Simulation summary

Calculations on GeTe (R3m) (polar rhombohedral structure, uniaxial tension along [10-1-1], other stresses relaxed) with r2SCAN yield a volume change at 1% tensile strain of 0.8 %, a volume change at 2.5% tensile strain of 2.0 %, a volume change at 5% tensile strain of 4.0 %, a volume change at 5.6% tensile strain of 4.5 %, a volume change at 6.2% tensile strain of 5.0 % and a volume change at 6.9% tensile strain of 5.5 %. Calculations on an In atom (bonded to 5 O; 2.96 Å from the defect) at interstitial H (charge -1; as H on metal; nearest metals Zn at 1.7 Å, Zn at 1.8 Å, In at 3.0 Å, Ga at 3.0 Å and In at 3.2 Å) in amorphous In-Ga-Zn-O (In:Ga:Zn = 2:1:2) with r2SCAN (remark: not checked against measurements; a learned potential made the glass; usually not the lowest form at this charge; without the cell's charged background, about 0.2 eV higher per unit of positive charge; with the core hole its sign may differ) yield an In 1s XPS binding energy shift (initial-state approximation) referenced to the mean of all In sites in the defect-free film of 0.39 eV and an In 1s BE shift (initial state only, same atom, defective minus pristine) of 0.08 eV. With r2SCAN+rVV10 with PBEsol's Born charges and ε∞, we obtain for rutile TiO2 with 1 Ga for Ti and 1 Cl for O in 16 formula units (lowest arrangement found, stress-free, space group Cm, the ideal rutile cell's axes a ≤ b, single domain at 0 K and fixed strain) (remark: this method missed its lab check; the rutile cell can't hold a distortion that may lower it; the cell is polar, so this may be a frozen ferroelectric's response; undoped rutile TiO2 comes out much too soft) an effective dielectric constant along the c axis over a ±1 MV/cm field range of 207, an electric polarisation induced by a 1 MV/cm field in the less polarisable sense of the c axis of 17.18 μC/cm², a stored energy density U for a 1 MV/cm field in the less polarizable sense of the c axis of 8.04 J/cm³, an induced polarization P_ind at E = 1 MV/cm (along c, softer polarity) of 19.27 μC/cm² and a dielectric energy storage density at 1 MV/cm along the more polarizable of the +c and −c directions of 9.16 J/cm³. With RPBE//rev-vdW-DF2, we obtain for the elementary step Si3H8(ads) → SiH3SiH2SiH2(ads) + H(ads) on PF3-precovered (2.9 nm⁻²) δ-Ni2Si(100) with Ni termination, indexed in the b < a < c setting (simulation cell of 1.05 nm² in the surface plane) (remark: the layer rearranges into a higher form than its reference, and a lower one may exist; an adsorbate has partly split; it may split as it lands) an activation barrier relative to the adsorbed reactant of 0.05 eV. Calculations on diffusion of the pair of substitutional W and a vacancy on Si sites along the (113) twin boundary in C54 TiSi2 (with a the shortest axis and c the longest) with RPBE (remark: not checked against measurements) yield a defect segregation energy, E_seg, from the TiSi2 bulk to the boundary (negative for attraction) of -2.79 eV. With ωB97X-D3(BJ), we obtain for the product complex (PC) for the ligand exchange PtF6(g) + SiH2Cl2(g) → PtClF5(g) + SiH2ClF(g) (2S+1 = 3) a S_rel (298 K, 1 bar, separated reactants as zero) of -145.2 J/(mol K), a r_F–Cl (extra reactant–reactant bond) of 4.20 Å, a Mayer bond order of the additional F–Cl bond between the two reactants of 0.12, a r_F–Si (extra reactant–reactant bond) of 1.98 Å, a Mayer bond order of the additional F–Si bond between the two reactants of 0.46 and a Hirshfeld partial charge summed over the first reactant's atoms of -0.30 e. Calculations on a Cu-for-B substitution in cubic AsB (charge -2, atom: As with 3 B at 2.05 Å and 1 Cu at 2.21 Å, 2.2 Å from the defect) with HSE06 ΔSCF on r2SCAN geometries (remark: such values missed their lab check; one k-point can split like atoms by about 0.3 eV) yield an As 3d binding energy shift with respect to the pristine bulk of -1.88 eV. With r2SCAN+rVV10, we obtain for a single Cl atom on a pristine freestanding 1H-WSe2 monolayer (in the landing configuration) an ω_max of the guest (harmonic, fixed sheet) of 162 cm⁻¹. Calculations on an O atom (neighbours Zn at 2.07 Å (which has 3 O), Zn at 2.11 Å (5 O), Zn at 2.11 Å (4 O), Zn at 2.14 Å (4 O), In at 2.24 Å (6 O); 2.58 Å from the defect) at an O vacancy (charge 0; the missing O was bonded to 4 Zn; nearest metals Zn at 1.7 Å, Zn at 1.7 Å, Zn at 1.8 Å, Zn at 2.4 Å and Zn at 3.2 Å) in amorphous In-Zn-O with In:Zn = 1:5 (spectral broadening 1 eV, measured ZnO peak used as the energy calibration standard) with r2SCAN with half a core hole (remark: such values missed their lab check; a learned potential made the glass) yield an E_onset (O K-edge, σ = 0.25 Mb) of 531.72 eV, an O K-edge XAS intensity-weighted average energy (IWAE, 528–548 eV) of 538.42 eV, an O K-edge XANES peak energy (peak 1 of 2) of 533.9 eV and a photon energy of O K-edge absorption peak 2 of 2 of 537.4 eV. Calculations on N on O's site next to Y on Zr's site in monoclinic ZrO2 (P21/c) (charge -1, spin 1/2, on the O site with 4 Zr at a mean 2.21 Å, about C1 symmetry, nucleus: O with 2 Zr at 2.01 to 2.10 Å and 1 Y at 2.18 Å, 2.68 Å from the atom with the most spin) with r2SCAN on HSE06 geometries (remark: this charge is never the stable one; in a test radical the isotropic part was over 25% off the all-electron value) yield an isotropic part of the ¹⁷O hyperfine tensor of -8.75 MHz and a ¹⁷O dipolar hyperfine coupling T (A∥ = a_iso + 2T) of -5.33 MHz. With rev-vdW-DF2, we obtain for the reaction SiH3Cl* → SiH3* + Cl* on Si-terminated TaSi2(10-12) precovered with 3.9 N(CH3)2 per nm² (1.53 nm² cell) (remark: this method missed its lab check on clean surfaces' barriers; the layer rearranges into a higher form than its reference, and a lower one may exist; it binds differently on the clean surface) a TS energy shift, covered minus clean surface, gas-referenced of 1.35 eV. Calculations on a C atom (in C2H6N; bonded to 3 H and N; one of 2 alike) of the adsorbed product of the step Hf(NMe2)4 → Hf(NMe2)3* + NMe2* on β-Ga2O3 (010) surface without adsorbates (coverage 0.73 × 10¹⁴ cm⁻²) with HSE06 ΔSCF on r2SCAN+rVV10 geometries (remark: its lab check passed, but had no case like this; the surface is metastable, as it has a lower form; the product may have lower forms) yield a C 1s binding energy (referenced to the vacuum level of the adsorbate-free surface, calibrated to one measured line) of 291.24 eV.